DFT results

B$_2$NP in Pmn2$_1$, uniaxial strain ∥ [010]: -1.5%; PBEsol (remark: without LO-TO splitting); maximum zone-center phonon frequency (no LO-TO splitting): 1022 1/cm
B2 MgSc in Pm-3m; LDA (VWN); theoretical band gap: 0.0 eV
CuSrGe$_3$ in I4mm; vdW-DF2; mean density of states in a window of roughly ±0.2 eV centred on E$_F$: 0.312 states/eV per atom
PdPt in Pmmn; r2SCAN; mean atomic volume: 15 A^3/atom
Cs4OI2 in I4/mmm; LDA (remark: doubtful: it includes the strain energy of another functional's geometry); formation energy: -1.6 eV/atom
Zn$_2$TiZrSi$_4$ in P4mm; HSE06; mean atomic volume: 15 A^3/atom
SrCaMgS3 in C2/c, on the lattice of SrCaMgSe3; HSE06; nearest-neighbor distance averaged over all atoms: 2.781 Å; mean bond length between the S site and its 6 nearest neighbours: 2.961 Å
ordered Mg$_{0.75}$Hg$_{0.25}$S in P$\bar{4}$3m; MACE-MPA-0 (machine-learned potential); v$_L$ (polycrystal): 4.767 km s⁻¹; v$_t$ (polycrystal): 2.293 km s⁻¹; Debye temperature from elastic constants: 265.5 K